{"formula": "K3RhO4", "sg": "P-1", "xc": "DFT-r2SCAN", "distance to the convex hull [meV per atom]": 0.0, "cohesive energy (E_coh) [eV/atom]": 3.71, "density [g/cm³]": 3.47}
{"formula": "NiCuZn2", "sg": "Cmmm", "xc": "DFT-r2SCAN", "optical dielectric constant (real part, 633 nm)": -7.3, "optical dielectric constant (imaginary part, 633 nm)": 14}
{"formula": "BaSr2Zn9", "sg": "R-3m", "xc": "DFT-r2SCAN", "imaginary part of the interband dielectric function at 0.5 eV": 95, "imaginary part of the interband dielectric function at 0.75 eV": 76, "imaginary part of the interband dielectric function at 1 eV": 58, "imaginary part of the interband dielectric function at 1.25 eV": 38, "imaginary part of the interband dielectric function at 1.5 eV": 28, "imaginary part of the interband dielectric function at 2 eV": 9.9}
{"formula": "CaMgTi2O6", "sg": "C2/c", "xc": "r2SCAN+SOC", "hole-band spin splitting [meV]": 0.00, "VB spin-splitting coefficient α [eV Å]": 0.00, "conduction-band spin splitting [meV]": 0.00, "spin-splitting coefficient αCB [eV Å]": 0.00}
{"formula": "SrNiGa4", "sg": "Cmcm", "xc": "DFT-r2SCAN", "size of the Ni NMR quadrupolar coupling CQ [MHz]": 5.21, "highest ν_NQR(Ni) [MHz]": 2.66}
{"formula": "Ba4SrO5", "sg": "I4/m", "xc": "DFT-r2SCAN", "electron mass m* in the basal (ab) plane [mₑ]": 0.51, "electron effective mass me* along the c direction [mₑ]": 0.57}
{"formula": "SnSe2", "sg": "Ibam", "xc": "r2SCAN+rVV10", "distance to the convex hull [meV per atom]": 113, "cohesive energy (E_coh) [eV/atom]": 3.29, "density [g/cm³]": 4.70, "formation energy per atom including spin-orbit coupling [eV/atom]": -0.327, "expt.": "SnSe2 (P-3m1): cohesive energy = 3.03 eV per atom (heats of formation), formation enthalpy = -124.7 kJ/mol (298 K); SnSe2 (trigonal, P-3m1): density = 6.01 g/cm³"}
{"formula": "C11H15BINO4", "sg": "P21", "xc": "r2SCAN+rVV10", "mean Bader atomic volume of carbon [Å3]": 9.7, "mean Bader atomic volume of hydrogen [Å3]": 5.2, "mean Bader atomic volume of boron [Å3]": 2.0, "mean Bader atomic volume of oxygen [Å3]": 17.7, "mean Bader atomic volume of nitrogen [Å3]": 10.6, "mean Bader atomic volume of iodine [Å3]": 47.8}
{"formula": "Ti8SnBi2", "sg": "C2/m", "xc": "DFT-r2SCAN", "Ti 3d projected DOS at the Fermi level (states/eV per Ti atom)": 0.68, "Sn 5s projected DOS at the Fermi level (states/eV per Sn atom)": 0.006, "Sn 5p projected DOS at the Fermi level (states/eV per Sn atom)": 0.066, "Bi 6s projected DOS at the Fermi level (states/eV per Bi atom)": 0.008, "Bi 6p projected DOS at the Fermi level (states/eV per Bi atom)": 0.085}
{"formula": "Ba8AgGe2", "sg": "C2/m", "xc": "DFT-r2SCAN", "calculated band gap [eV]": 0.00}
{"formula": "BaRuRhAs2", "sg": "I-4m2", "xc": "DFT-r2SCAN", "bulk modulus [GPa]": 87}
{"formula": "VAl5", "sg": "P6322", "xc": "DFT-r2SCAN", "magnetic moment per atom [μ_B/atom]": 0.00}
{"formula": "Ca12Ag6In", "sg": "Im-3", "xc": "DFT-r2SCAN", "mean Bader atomic volume of calcium [Å3]": 19.3, "mean Bader atomic volume of silver [Å3]": 45.9, "mean Bader atomic volume of indium [Å3]": 74.4}
{"formula": "CuAsCl", "sg": "R-3m", "xc": "r2SCAN+rVV10", "electron density-of-states effective mass [mₑ]": 0.30, "300 K effective density of conduction-band states NC [cm^-3]": 4e+18, "energy distance from the lowest conduction band to the next [eV]": 1.54, "hole effective mass [mₑ]": 1.0, "hole DOS effective mass [mₑ]": 1.7, "NV (300 K) [cm^-3]": 5.4e+19}
{"formula": "Nb3Co4Ga2", "sg": "P-3m1", "xc": "DFT-r2SCAN", "average Nb Bader charge [e]": 0.84, "average Co Bader charge [e]": -0.57, "average Ga Bader charge [e]": -0.12}
{"formula": "HoBiBr6", "sg": "C2", "xc": "r2SCAN+rVV10 shifted to the HSE06 gap", "remark": "4f levels left out", "optical absorption edge at 1 μm⁻¹ (direct transitions only) [eV]": 4.43, "calculated excess of the optical onset over the energy gap [eV]": 0.03, "optical absorption edge at 10 μm⁻¹ (direct transitions only) [eV]": 4.51, "589 nm absorption coefficient due to k-conserving transitions [per μm]": 0.00, "ideal solar cell efficiency for a 0.5 μm thick absorber with direct absorption only [%]": 0.0}